compound & case & method & remark & Ge 2p BE(defective) − BE(pristine), initial state only, single atom, higher-valued of 2 kinds of site at 3.6 Å from the defect centre [eV] & defect-induced change in the 2p binding energy of one germanium atom 3.7 Å from the center of the defect (initial-state model, relative to the perfect crystal) [eV] & defect-induced change in the 2p binding energy of one germanium atom 3.8 Å from the center of the defect (initial-state model, relative to the perfect crystal) [eV] & defect-induced change in the 2p binding energy of one germanium atom 3.9 Å from the center of the defect (initial-state model, relative to the perfect crystal) [eV] & defect-induced change in the 2p binding energy of one germanium atom 4.0 Å from the center of the defect (initial-state model, relative to the perfect crystal) [eV] & defect-induced change in the 2p binding energy of one germanium atom 4.2 Å from the center of the defect (initial-state model, relative to the perfect crystal) [eV] \\
\hline
diamond-cubic Ge & O_i–Sb_Ge center, at the measured lattice, charge +1 & r²SCAN & such values missed their lab check; one k-point can split like atoms by about 0.3 eV & 0.26 & 0.27 & 0.28 & 0.00 & 0.02 & 0.26 \\